First-principles data

* diamond (carbon), (Be<sub>C</sub>–O<sub>C</sub>) defect complex, charge -1, spin 1/2, about Cs symmetry, nucleus: Be with 1 O at 1.62 Å and 3 C at 1.64 to 1.65 Å, part of the defect, 2.75 Å from the atom with the most spin: PBEsol on HSE06 geometries isotropic hyperfine coupling constant for ⁹Be -0.46 MHz, axial hyperfine constant (A∥ − a<sub>iso</sub>)/2 of the ⁹Be nucleus -0.49 MHz, ⁹Be quadrupole coupling constant 1.71 MHz, spin density integrated over the atom's Voronoi cell 0.004 electrons
* amorphous-phase TiO<sub>2</sub>, one triplet O2 molecule, energetically preferred site in one glass model, centered 2.49 Å from the nearest atom of the unperturbed network, closest approach O–O at 2.69 Å, guest at rest: r²SCAN+rVV10 (remark: a learned potential made the glass; the search can miss sites where the gas takes an electron or reacts) maximum guest harmonic frequency in the frozen-host approximation 1610 cm⁻¹, 2nd highest guest harmonic frequency in the frozen-host approximation 190 cm⁻¹, ω<sub>harm</sub> of the guest (3rd highest mode, fixed host) 180 cm⁻¹, 4th largest harmonic wavenumber of the guest species with the host immobilized 170 cm⁻¹, 5th largest harmonic wavenumber of the guest species with the host immobilized 160 cm⁻¹, 6th largest harmonic wavenumber of the guest species with the host immobilized 70 cm⁻¹